First-principles data

Q: What does DFT-HSE06 give for a neutral Te monovacancy (site 3 of 3) in ordered MoSe0.5Te1.5 (space group No. 156) (24 atoms per supercell)?
A: The calculated maximum gap around the Fermi energy is 0.320 eV, the calculated E_gap (HOMO-LUMO) is 0.320 eV, the net μ_spin per cell is 0.000 μB and the largest single-site spin moment (m_max) is 0.039 μB.

Q: What does HSEsol give for an In atom occupying a Ge lattice site in a sheet of ordered Sn0.5Ge0.5Se2 (25% In-doped) (remark: doubtful: the k-mesh, or the interpolation on it, may be too coarse)?
A: The calculated maximum gap around the Fermi energy is 0.598 eV, the calculated E_gap (HOMO-LUMO) is 0.183 eV, the net μ_spin per cell is 1 μB and the largest single-site spin moment (m_max) is 0.070 μB.